Calculated properties

Compound, Space group, expt., Functional, Result
Be4B, No. 87, "Be4B (tetragonal, P4/nmm): density = 1.94 g/cm³ (theoretical density)", DFT-r2SCAN, density 2.08 g/cm³; energy above competing phases 351 meV/atom; cohesive energy 3.95 eV/atom; states at Fermi level 0.23 per eV per atom
Mg2NiGa, No. 216, -, DFT-r2SCAN, density 4.86 g/cm³; energy above competing phases 168 meV/atom; cohesive energy 2.85 eV/atom; states at Fermi level 0.30 per eV per atom
NaLiCaPd2, No. 62, -, DFT-r2SCAN, density 4.58 g/cm³; cohesive energy 2.89 eV/atom; states at Fermi level 0.267 per eV per atom
SrThV2O6, No. 11, -, r2SCAN+U, density 7.11 g/cm³; energy above competing phases 1 meV/atom
Sb2S5, No. 18, Sb2S5 (amorphous): density = 4.12 g/cm³, r2SCAN+rVV10, density 3.40 g/cm³; energy above competing phases 68 meV/atom; cohesive energy 3.16 eV/atom
Ta3Mo4Sb, No. 146, -, DFT-r2SCAN, density 12.73 g/cm³; energy above competing phases 160 meV/atom; cohesive energy 6.15 eV/atom; states at Fermi level 0.80 per eV per atom
CaPt2Be2, I4/mmm, -, DFT-r2SCAN, density 9.56 g/cm³; cohesive energy 5.00 eV/atom; states at Fermi level 0.155 per eV per atom
TiP2O7, No. 205, "TiP2O7 (cubic, Pa-3): density = 3.106 g/cm³ (x-ray data)", DFT-r2SCAN, density 2.73 g/cm³; energy above competing phases 26 meV/atom; cohesive energy 5.80 eV/atom
Li4CdP2, Cc, -, r2SCAN+rVV10, density 3.09 g/cm³; energy above competing phases 14 meV/atom; cohesive energy 2.81 eV/atom
La2NdGa3Al2O12, I41/acd, -, DFT-r2SCAN, density 5.98 g/cm³; energy above competing phases 27 meV/atom
Cu2NiTiO4, No. 13, "Cu2NiTiO4 (CuFeO2 type, R-3m): density = 5.48 g/cm³ (X-ray density)", r2SCAN+U, density 5.51 g/cm³; energy above competing phases 9 meV/atom
MnCu, No. 129, -, DFT-r2SCAN, density 7.61 g/cm³; energy above competing phases 28 meV/atom; cohesive energy 3.62 eV/atom; states at Fermi level 0.34 per eV per atom
Sn8Ge3Si, No. 81, -, DFT-r2SCAN, density 5.23 g/cm³; energy above competing phases 61 meV/atom; cohesive energy 3.47 eV/atom
NaSnS2, Fd-3m, -, DFT-PBEsol, density 3.98 g/cm³; energy above competing phases 70 meV/atom; states at Fermi level 0.56 per eV per atom
BaBi3O4SeCl, No. 129, -, DFT-r2SCAN, density 7.71 g/cm³; energy above competing phases 14 meV/atom; cohesive energy 4.02 eV/atom
Fe2OsBe2Si3, No. 123, -, DFT-r2SCAN, density 8.02 g/cm³; energy above competing phases 92 meV/atom; cohesive energy 5.15 eV/atom; states at Fermi level 0.02 per eV per atom